In3AlP2O10 (P1, no. 1)
functional: r²SCAN+rVV10
remark: doubtful: it includes the strain energy of another functional's geometry
mixing energy relative to In2PO5 and Al2PO5 in the P-1 structure: 30.76 meV atom⁻¹